At the WC level, the (100) face of tetragonal BeCd₃Te₄ [I-42m] (film 12.5 angstroms in thickness) shows a VBM depth below vacuum of 5.36 eV.